Computed values

* Ti₃NbCo₁₂ (#65), pressurized to 10 GPa: LAK atomic volume 11.3 Å3/atom